Relaxed structures from a DFT study of N2O adsorbed on Rh(111) precovered with 1.9 (EtCp) per nm²

They can include metastable forms and reference structures, such as a clean host or a free molecule. Learned potentials proposed many of the starting structures, and made any amorphous part.

A slab (C21H27N2ORh100), relaxed in rev-vdW-DF2 with the first 50 atoms held:
151
Lattice="13.4753 0 0 -6.7377 11.67 0 0 0 25" pbc="T T F"
Rh 0 1.556 6
Rh 2.695 1.556 6
Rh 5.39 1.556 6
Rh 8.085 1.556 6
Rh 10.78 1.556 6
Rh -1.347 3.89 6
Rh 1.348 3.89 6
Rh 4.043 3.89 6
Rh 6.738 3.89 6
Rh 9.433 3.89 6
Rh -2.695 6.224 6
Rh 0 6.224 6
Rh 2.695 6.224 6
Rh 5.39 6.224 6
Rh 8.085 6.224 6
Rh -4.043 8.558 6
Rh -1.347 8.558 6
Rh 1.348 8.558 6
Rh 4.043 8.558 6
Rh 6.738 8.558 6
Rh -5.39 10.892 6
Rh -2.695 10.892 6
Rh 0 10.892 6
Rh 2.695 10.892 6
Rh 5.39 10.892 6
Rh 1.348 0.778 8.2
Rh 4.043 0.778 8.2
Rh 6.738 0.778 8.2
Rh 9.433 0.778 8.2
Rh 12.128 0.778 8.2
Rh 0 3.112 8.2
Rh 2.695 3.112 8.2
Rh 5.39 3.112 8.2
Rh 8.085 3.112 8.2
Rh 10.78 3.112 8.2
Rh -1.347 5.446 8.2
Rh 1.348 5.446 8.2
Rh 4.043 5.446 8.2
Rh 6.738 5.446 8.2
Rh 9.433 5.446 8.2
Rh -2.695 7.78 8.2
Rh 0 7.78 8.2
Rh 2.695 7.78 8.2
Rh 5.39 7.78 8.2
Rh 8.085 7.78 8.2
Rh -4.043 10.114 8.2
Rh -1.347 10.114 8.2
Rh 1.348 10.114 8.2
Rh 4.043 10.114 8.2
Rh 6.738 10.114 8.2
Rh 5.394 0.001 10.351
Rh 8.092 0.007 10.351
Rh -1.338 2.333 10.363
Rh 1.339 2.337 10.366
Rh 4.035 2.335 10.353
Rh 9.439 2.343 10.366
Rh 6.74 2.356 10.377
Rh 0 4.687 10.384
Rh 2.696 4.677 10.37
Rh 5.403 4.664 10.37
Rh 8.082 4.671 10.375
Rh 10.776 4.666 10.362
Rh -1.34 6.989 10.373
Rh 1.347 7 10.375
Rh 4.044 6.997 10.373
Rh 6.745 7.004 10.376
Rh 9.422 6.997 10.375
Rh -2.69 9.327 10.354
Rh 0.015 9.324 10.365
Rh 2.689 9.33 10.363
Rh 5.383 9.343 10.379
Rh 8.079 9.343 10.36
Rh -4.056 11.663 10.368
Rh 4.062 11.66 10.378
Rh 6.735 11.668 10.374
Rh 5.374 1.545 12.524
Rh 8.078 1.529 12.508
Rh 2.722 1.566 12.508
Rh 10.765 1.569 12.507
Rh -1.357 3.885 12.518
Rh 1.348 3.867 12.515
Rh 4.039 3.877 12.519
Rh -2.683 6.235 12.505
Rh 5.365 6.228 12.51
Rh 6.734 8.549 12.502
Rh -4.027 8.57 12.507
Rh -1.371 8.577 12.506
Rh 4.05 8.569 12.508
Rh -2.679 10.887 12.516
Rh -0.005 10.907 12.511
Rh 2.683 10.899 12.514
Rh -0.003 1.566 12.61
Rh 9.44 3.888 12.598
Rh 2.694 6.201 12.611
Rh 6.734 3.868 12.744
Rh 8.084 6.244 12.689
Rh 1.354 8.579 12.668
Rh -5.375 10.884 12.656
Rh -0.014 6.218 12.753
Rh 5.365 10.9 12.759
C 1.235 0.058 14.646
C 0.054 0.947 14.631
C 8.974 4.237 14.628
C 2.169 6.502 14.637
C 8.77 5.702 14.676
C 7.358 5.972 14.724
C -0.106 7.158 14.747
C 2.096 7.975 14.661
C 0.717 8.382 14.709
C -5.94 10.361 14.697
C 12.339 0.063 14.782
H 7.991 1.497 14.803
C 7.627 3.621 14.761
C 6.648 4.677 14.767
C 0.767 6.011 14.779
C 6.06 10.365 14.757
H 5.451 1.798 14.947
H -1.456 4.155 14.86
H 2.831 10.888 14.908
H 2.225 0.386 14.957
H 10.714 1.452 15
H 9.538 6.386 15.044
H 2.928 8.591 15
H 1.043 3.908 15.065
H 6.913 6.889 15.116
H -1.121 7.166 15.148
H 0.359 9.336 15.101
H -5.338 9.534 15.076
H 0.084 1.879 15.207
H 9.799 3.797 15.202
H 5.642 4.582 15.182
H 2.959 5.995 15.206
H 5.502 9.524 15.173
C 7.515 2.28 15.441
C 11.141 0.581 15.543
C 0.517 4.748 15.563
C 6.117 1.837 15.833
C -0.938 4.387 15.814
C 3.305 11.244 15.847
H 6.136 0.832 16.278
H 8.155 2.327 16.347
H -1.488 5.208 16.3
H 3.695 10.368 16.388
H 9.253 0.027 16.464
H 11.53 0.993 16.497
H -1.017 3.501 16.462
H 1.036 4.874 16.534
H 5.675 2.536 16.559
N 2.85 2.597 16.599
N 3.13 1.542 16.915
O 3.423 0.436 17.237
